Calculated properties

Calculations on an α-In2Se3-type monolayer of AlGaSe2Te (Se-Al-Te-Ga-Se from the bottom) (the polar form is the one with its fourfold metal below, in a form with sixfold metals and the middle anion centred (AbCaB), on its own relaxed lattice) with r2SCAN+rVV10 (remark: not checked against measurements; rough, as the gap is nearly or fully closed; the gap closes away from the polar form, so it's sensitive to the k-mesh; the polar form is unstable) yield an energy relative to the polar form of -94.99 meV per 5-atom cell. Calculations on α-In₂Se₃-prototype monolayer AlGaSeTe₂ (top to bottom Te-Ga-Se-Al-Te) (vs. polar structure (tetrahedral metal below), oppositely polarized structure, lattice relaxed separately) with DFT (r2SCAN) (remark: not checked against measurements; the gap closes away from the polar form, so it's sensitive to the k-mesh; the polar form is unstable) yield an energy relative to the polar form of -311.78 meV per 5-atom cell. With r2SCAN+rVV10, we obtain for Al₂Se₂Te monolayer, α-In₂Se₃ structure, selenium-aluminum-tellurium-aluminum-selenium from the bottom (in a form with sixfold metals and the middle anion centred (AbCaB), on its own relaxed lattice) (remark: not checked against measurements; the gap closes away from the polar form, so it's sensitive to the k-mesh) an energy relative to the polar form of 46.16 meV per 5-atom cell. Calculations on an α-In2Se3-type monolayer of GaInSSe2 (Se-Ga-S-In-Se from the bottom) (the polar form is the one with its fourfold metal below, in a form with sixfold metals and the middle anion centred (AbCaB), on the polar form's lattice) with DFT (LDA) (remark: not checked against measurements) yield an energy relative to the polar form of 577.02 meV per 5-atom cell. With DFT (r2SCAN), we obtain for an In₂Te₃ monolayer in the α-In₂Se₃ structural family (in a form with sixfold metals and the middle anion centred (AbCaB), on its own relaxed lattice) (remark: not checked against measurements) an energy relative to the polar form of 223.14 meV per 5-atom cell. Calculations on a monolayer of GaInSe₃ adopting the α-In₂Se₃ structure, layer sequence Se–In–Se–Ga–Se from top to bottom (relative to polar (tetrahedral site at bottom), AbCaB stacking with both metal sites octahedral and the middle anion centred, own lattice) with DFT-PBEsol (remark: not checked against measurements) yield an energy relative to the polar form of 347.50 meV per 5-atom cell. With r2SCAN+rVV10, we obtain for a monolayer of AlInSe₃ adopting the α-In₂Se₃ structure, layer sequence Se–In–Se–Al–Se from top to bottom (the polar form is the one with its fourfold metal below, lowest form kept from a search in a 1×1 cell, on the polar form's lattice, space group P3m1) (remark: not checked against measurements; only roughly relaxed, and may have returned to the polar or another known form) an energy relative to the polar form of -3.00 meV per 5-atom cell, a magnitude of the electrostatic potential step across it of 1.54 V and a thickness between its outer atomic planes of 6.44 Å. With DFT-PBEsol, we obtain for an α-In₂Se₃-type monolayer of In₂Se₂Te (Se-In-Se-In-Te from the bottom) (also polar but AbBaC-stacked, fixed at the polar form's lattice parameter, the polar form having its fourfold metal underneath) (remark: not checked against measurements; rough, as the gap is nearly or fully closed; the gap closes away from the polar form, so it's sensitive to the k-mesh) an energy relative to the polar form of 11.25 meV per 5-atom cell.